Computed values

Be2P2Sr in P-3m1, trigonal; HSE; calculated lowest direct bandgap: 1.76 eV; mass per unit volume: 3.22 g cm⁻³